HgPbP14 (space group Pnma), selenium on the phosphorus site (SeP), on the 8d position, fractional coordinates 0.14, 0.05, 0.14 / DD-RSH-CAM (remark: further charges may be stable) / (1-/1+) transition level above the valence band 1.57 eV / (1-/1+) transition level below the conduction band 0.53 eV
SrY2O4 (space group Cmcm), (100) surface, ending in SrY2O4 over SrY2O4 / r2SCAN / vertical relaxation of surface strontium (negative towards the centre of the slab) 0.07 Å / vertical relaxation of surface yttrium (negative towards the centre of the slab) -0.19 Å
(0001) KZnAs surface (space group P63/mmc), terminated by a half layer of K over ZnAs, from the bulk band edges / r²SCAN+rVV10 (remark: The ionisation energy lies outside the usual range, so it may be wrong) / VBM depth below vacuum 1.05 eV
Ca3AlN3 (space group P21/c), C on N's site, site 4e at 0.26 0.62 0.53, in the growth that favours it most / r²SCAN with HSE06 band edges / E_form at the VBM (q = +1) 1.66 eV / E_form at the VBM (q = 0) 2.58 eV / E_form at the VBM (q = -1) 4.29 eV